Crystal & Functional & Remark & Energy barrier measured from the isolated adsorbed reactants [eV] \\
\hline
CH₃C* + O* → CH₂C* + OH* step on the (0001) surface of Ru & rev-vdW-DF2 & this method missed its lab check & 1.58 \\